Calculated properties

| Crystal | Symmetry | Case | Method | Remark | Result |
|---|---|---|---|---|---|
| zinc-blende ZnS | #216 | complex of interstitial H and Zn-site Na, charge 0, C3v symmetry, local vibrational mode: the 3rd highest of 8, 2-fold degenerate | r2SCAN | - | fraction of the mode's kinetic energy localized on the defect's Na atom 0.24; fraction of the mode's kinetic energy on an S atom 2.53 Å from the defect's Na (largest fraction among 3 such atoms) 0.20; fraction of the mode's kinetic energy on an S atom 2.53 Å from the defect's Na (2nd largest fraction among 3 such atoms) 0.20; KE(S)/KE(mode) for S at 2.53 Å from defect Na (3rd highest ratio of 3 such atoms) 0.20 |
| In-site-doped In₂O₃ (Ia-3) with [Sn]/([Sn] + [In]) = 3.12% (9.5×10²⁰ cm⁻³) | - | periodically repeated neutral dopants, site with 6 O neighbors and point symmetry -3, r2SCAN lattice constants of the pristine host, no SOC | TASK on r2SCAN geometries | not checked against measurements; another form is close in energy, and other methods may prefer it | EF − EC (undoped host with the same number of electrons in jellium) 1.119 eV |
| bare (111) face of copper | - | reaction RuO4 → RuO3* + O*, 0.88 nm² supercell, gas pressure 10 Pa | transition-state theory on optB88-vdW//r2SCAN+rVV10 | r2SCAN+rVV10 missed its lab check on sticking probabilities; a higher saddle may lie on the way | Arrhenius activation energy at 250 °C, relative to the adsorbed state 0.79 eV; log10 of the first-order rate constant for reaction of the adsorbed species, in s⁻¹, at 250 °C 5.4; decadic logarithm of the reverse reaction rate constant, k in s⁻¹, at 250 °C 8.8; base-10 logarithm of the per-site forward rate in s⁻¹ at 250 °C, assuming no reverse reaction 4.2 |
| the gas-phase ion-pair formation e⁻ + HfCl2I → HfCl2⁺ + I⁻ + e⁻ | - | - | r2SCAN-D4//ωB97X-D3(BJ) | not checked against measurements | thermochemical onset at 0 K 8.22 eV |
| amorphous InGaZnO₄ | - | O atom (bonded to 2 Ga and 1 Zn; 3.48 Å from the defect) at an O vacancy holding one H (charge -1; as H on metal; the missing O was bonded to 1 Ga and 2 Zn; nearest metals Ga at 1.8 Å, Zn at 2.1 Å, In at 2.5 Å, Zn at 3.0 Å and Zn at 3.4 Å) | HSE06 on r2SCAN geometries | such values missed their lab check; a learned potential made the glass; metals trap two of the electrons, and in HSE06 such forms are almost never as stable as charge +1; includes a lasting rearrangement of the glass | ¹⁷O C_Q 5.26 MHz |
| reactant complex of the gas-phase oxidative addition Rh(C2H4)(acac) + NH3 → RhH(C2H4)(acac)(NH2) | - | singlet; acac: acetylacetonate | PW6B95-D3(BJ)//ωB97X-D3(BJ) | not checked against measurements | enthalpy relative to the separated reactants at 298 K -138.8 kJ mol⁻¹ |
| BuSH adsorbed on hydroxylated anatase TiO2(001), with 4.7 terminal OH per nm² | - | undissociated, 0.78 molecules/nm² | r2SCAN+rVV10 | the real surface's reconstruction is left out | minimum H-bond length, surface O-H···S (H···acceptor distance) 2.12 Å |
| MoO2I adsorbed on Si-terminated Mo3Si(110) | - | - | rev-vdW-DF2 | this method missed its lab check on binding energies | Gibbs free energy change on adsorption (harmonic) at 200 °C and 10 Pa -3.19 eV; Gibbs free energy change on adsorption (harmonic) at 300 °C and 10 Pa -2.88 eV; Gibbs free energy change on adsorption (harmonic) at 400 °C and 10 Pa -2.57 eV |
| diffusion of the B interstitial or interstitialcy along the Σ19 (331)[1-10] symmetric tilt grain boundary in diamond-cubic Si | - | charge 0 | HSE06 | not checked against measurements | segregation energy ΔE_seg measured from the same defect in the bulk Si lattice (negative = attractive) -1.09 eV |
| tetragonal BaTiO₃ | - | Ti-site Fe | HSE06 | the perfect host is probably unstable at 0 K; this method missed its lab check on levels | PL band width W(300 K) for hole capture by the -2 state 0.66 eV |
| monoclinic HfO₂ | - | complex of an O vacancy defect and Hf-site Sn, most stable geometry for each charge state | r2SCAN | not checked against measurements | defect relaxation volume in charge state +2 at EF = E_VBM -0.3 Å³; relaxation volume at charge +2, Fermi level at the bottom of the conduction band 1.5 Å³; linear strain dependence of the formation energy under in-plane biaxial tension on (001), defect charge +2, Fermi level pinned at the valence band edge 31 meV/%; strain derivative of the defect formation energy under uniaxial tension along [100], charge state +2, Fermi level at the VBM 42 meV/% |
| amorphous Ga₂O₃ | - | Ga atom (bonded to 5 O; 3.70 Å from the defect) at interstitial H (charge -1; as H on metal; nearest metals Ga at 1.6 Å, Ga at 2.1 Å, Ga at 2.8 Å, Ga at 2.8 Å and Ga at 3.5 Å) | LAK on r2SCAN geometries | such values missed their lab check; a learned potential made the glass; usually not the lowest form at this charge | ⁷¹Ga C_Q -24.3 MHz |
| Ru(0001) with a (2×2) overlayer of 0.25 ML O in hcp hollow sites | - | reaction MoO2Cl2 → MoO2Cl* + Cl*, 1.01 nm² supercell | r2SCAN+rVV10 | not checked against measurements | ΔE, separated reactants → adsorbed products, annealed surface -3.06 eV |
| missing As atom near the interface of Al₂O₃ on In₀.₅Ga₀.₅As(001) terminated by cations | - | within the In₀.₅Ga₀.₅As layer, 7.9 Å from its lower (001) face (cation-terminated) adjoining Al₂O₃ at interface 2, first shell 2 Ga + 2 In | r2SCAN | one site in one model; shallow levels aren't counted | stable charge state for EF from EV to EC in In₀.₅Ga₀.₅As 1 e |
| perovskite-phase CaTiO₃ with 2 nitrogen substituted for oxygen and 1 oxygen vacancy for every 8 formula units | - | lowest-energy config. found, stress = 0, SG P1, pseudocubic a ≤ b ≤ c | r2SCAN+rVV10 | this method missed its lab check; the cell is polar, so this may be a frozen ferroelectric's response | a-axis soft-mode frequency 123 cm⁻¹; frequency of the b-polarised soft phonon 104 cm⁻¹; soft phonon frequency for polarization along c 63 cm⁻¹; fraction of the a-axis ionic permittivity due to the soft mode 0.17; soft-mode fraction of the ionic dielectric constant along b 0.42; fraction of the c-axis ionic permittivity due to the soft mode 0.71 |
| substitutional Rh at the Cu site 1.0 Å below the Al-terminated θ-CuAl₂(001) surface | - | - | rev-vdW-DF2 | this method missed its lab check on pure metals | substitutional formation energy E_form (Rh supplied by solid rhodium, Cu removed to solid copper) -1.83 eV; impurity segregation energy, E(this site) − E(same site type 3.5 Å deep) -0.11 eV |
| initially clean GaN(101̄0) after adsorption of 18.3 F atoms per nm² | - | 0.99 nm² surface cell | r2SCAN+rVV10 | a rebuilt layer, which a real surface needn't reach | ⟨q_Bader⟩ before modification, lifted surface Ga bonded to 4 added F 1.55 e; mean Bader charge of lifted surface Ga bonded to 4 F from the added atoms, after modification 2.04 e; mean bond length before surface treatment for the retained back bonds to nitrogen of a lifted surface gallium atom binding 4 added F 1.809 Å; mean interatomic distance r(Ga–N) in the modified structure for intact back bonds of outward-displaced surface Ga coordinated by 4 added F 1.868 Å |
| an isolated pair of neutral Ti and Ir atoms | - | lowest electronic state found, relative to the separate atoms | scalar-relativistic r2SCAN | not checked against measurements; r2SCAN's free Ti atom has a configuration that isn't the lowest in CCSD(T); lacks spin-orbit coupling, which matters here | pair potential V(r) at r = 1 Å 131.9 eV; pair potential V(r) at r = 1.1 Å 77.29 eV; pair potential V(r) at r = 1.2 Å 43.96 eV; pair potential V(r) at r = 1.3 Å 23.49 eV; pair potential V(r) at r = 1.4 Å 10.89 eV; pair potential V(r) at r = 1.5 Å 3.366 eV |
| amorphous In-Ga-Zn oxide (In:Ga:Zn = 3:1:1) | - | O atom (bonded to 2 In and 1 Ga; to 3 In without the defect; 3.32 Å from the defect) at interstitial H (charge -1; as a hydroxyl; nearest metals Ga at 2.3 Å, In at 2.5 Å, In at 2.5 Å, In at 2.8 Å and Ga at 2.9 Å) | r2SCAN | such values missed their lab check; a learned potential made the glass; it may ionize in a larger cell; metals trap two of the electrons, and in HSE06 such forms are almost never as stable as charge +1; includes a lasting rearrangement of the glass; the sign means little, as η is near 1 | ¹⁷O C_Q 1.47 MHz; EFG asymmetry parameter η 0.90 |
| monoclinic P21/c phase of HfO₂ with 6.25 cat.% Y, a compensating O-vacancy site fraction of 1.56% and an uncompensated one of 3.12% | - | zero stress, one Hf₃₀Y₂O₆₁ special quasirandom structure (SQS) | HSE06 | not checked against measurements | calculated bandgap (counting any defect levels) 1.62 eV |
| α-cristobalite SiO2(101) with 4.9 Si-H per nm² | - | recoil ejection of SiH from the surface, surface-normal impulse toward the vacuum on all of SiH, linked to the slab by 3 Si–O bonds, its Si located 1.35 Å below the uppermost atom, 1.63 nm² cell at 0 K | r2SCAN molecular dynamics | not checked against measurements | min. recoil energy required for ejection 22.5 eV; ratio of the recoil energy threshold to the removal energy with atoms held fixed 1.38 |
| amorphous gallium zinc oxide with an atomic Ga:Zn ratio of 5:1 | - | O atom (bonded to 4 Ga at 1.89 to 2.12 Å), defect-free, melt-quenched sample 2 | r2SCAN | such values missed their lab check; a learned potential made the glass | ¹⁷O C_Q 2.22 MHz; EFG asymmetry parameter η 0.54 |
| Ni adatom on Ni/Si-terminated fluorite NiSi2(110) | - | unreconstructed surface | r2SCAN + transition-state theory with r2SCAN vibrations | this method missed its lab check on pure metals' adatoms; which defect holds an off-stoichiometry is unsure; this ideal face wouldn't be stable in equilibrium | log10 of the surface mass-transport diffusivity δD (cm³/s) at 100 °C along [1̄10], stoichiometric crystal -45.5; log10 of the surface mass-transport diffusivity δD (cm³/s) at 300 °C along [1̄10], stoichiometric crystal -32.5; log10 of the surface mass-transport diffusivity δD (cm³/s) at 400 °C along [1̄10], stoichiometric crystal -28.8 |
| amorphous Al₂O₃ surface at a coverage of 7.2 OH per nm² | - | Si atom (in Cl2HSi; bonded to H and 2 Cl, and to O of the surface) of reacted SiHCl3 (split into Cl2H2OSi (with OH from the slab, with no bond to the surface) and Cl (on Al)), adsorbed at a surface density of 0.90 × 10¹⁴ per cm² | r2SCAN ΔSCF on r2SCAN+rVV10 geometries | its lab check passed, but had no case like this; one small patch, and a learned potential made the glass; the surface is metastable, as it has a lower form; other products may be lower | Si 2p3/2 XPS peak position on a binding-energy scale zeroed at the adsorbate-free surface's vacuum level and calibrated with one measured line 108.01 eV |